PBE predicts that the (10-10) hexagonal-diamond Ge surface (d_slab = 13.9 Å, hydrogen termination) (remark: doubtful: it includes the strain energy of another functional's geometry) has a surface energy relative to the bulk and H2 molecules of 0.332 J/m². r2SCAN predicts that the (0001) ordered Si0.5Ge0.5 surface (P-6m2) (d_slab = 6.5 Å, hydrogen termination) has a surface energy relative to the bulk and H2 molecules of 0.273 J/m². vdW-DF predicts that the (110) 3C-SiC surface (F-43m) (d_slab = 9.3 Å, hydrogen termination) (remark: doubtful: it includes the strain energy of another functional's geometry) has a surface energy relative to the bulk and H2 molecules of -0.055 J/m². LDA gives the (110) surface of diamond cubic Si (Fd-3m) (7.7 Å film, hydrogen-capped) a surface energy relative to the bulk and H2 molecules of 0.039 J/m².